First-principles data

## EuOs₂P₂ in I4/mmm
r²SCAN+U results
Curie temperature: 32 K
mean field temperature: 38 K
Curie Weiss temperature: 38 K
magnon bandwidth: 3.5 meV
spin wave stiffness: 14 meV Å²
exchange stiffness: 0.43 pJ/m

## In₂Sc₅Zr in Pbam
r²SCAN results
Curie temperature: 278 K
mean field temperature: 429 K
Curie Weiss temperature: 405 K
spin wave stiffness: 368 meV Å²
exchange stiffness: 3.5 pJ/m

## Sc6FeGa2 in P-62m
r²SCAN results
Curie temperature: 488 K

## Cs2CrCl4 in I4/mmm
r²SCAN results
Curie temperature: 233 K
mean field temperature: 525 K
Curie Weiss temperature: 525 K
magnon bandwidth: 132 meV
spin wave stiffness: 83 meV Å²
exchange stiffness: 0.62 pJ/m
experiment: Curie temperature = 58 K (K2NiF4 type, approximate)

## Cr2NiRh6 in C2/m
r²SCAN results
Curie temperature: 378 K
mean field temperature: 427 K
Curie Weiss temperature: 427 K
magnon bandwidth: 143 meV

## As₆Ru₇Sc₄ in Im3̄m
r²SCAN results
Curie temperature: 12 K
mean field temperature: 17 K
Curie Weiss temperature: 17 K

## YMgNi4 in F-43m
r²SCAN results
Curie temperature: 37 K
mean field temperature: 50 K
Curie Weiss temperature: 50 K
magnon bandwidth: 286 meV

## Fe₂In₅Zr₄ in P2/m
r²SCAN results
Curie temperature: 249 K
mean field temperature: 611 K
Curie Weiss temperature: 611 K
magnon bandwidth: 705 meV
spin wave stiffness: 649 meV Å²
exchange stiffness: 2.1 pJ/m

## AuNiO₂ in R3̄m
r²SCAN results
Curie temperature: 176 K
mean field temperature: 200 K
Curie Weiss temperature: 200 K
magnon bandwidth: 138 meV

## Br₈KReTl₂ in P2/m
r²SCAN results
Curie temperature: 191 K
mean field temperature: 280 K
Curie Weiss temperature: 280 K
spin wave stiffness: 651 meV Å²
exchange stiffness: 1.3 pJ/m

## Pd₃ScTi₂ in Cmmm
r²SCAN results
Curie temperature: 104 K

## 1T-lithium titanium disulfide
r²SCAN results
Curie temperature: 115 K
mean field temperature: 275 K
magnon bandwidth: 450 meV

## IrLaO₆Sr in P3̄1c
r²SCAN results
Curie temperature: 151 K
spin wave stiffness: 196 meV Å²
exchange stiffness: 1.1 pJ/m

## Zr2FeIn in P4/mmm
r²SCAN results
Curie temperature: 516 K
magnon bandwidth: 303 meV

## MnRu₃ in P6₃/mmc
r²SCAN results
Curie temperature: 1250 K
mean field temperature: 1430 K
Curie Weiss temperature: 1430 K
magnon bandwidth: 310 meV

## MgScZnZr in P4mm
r²SCAN results
Curie temperature: 60 K
mean field temperature: 81 K
Curie Weiss temperature: 81 K
magnon bandwidth: 219 meV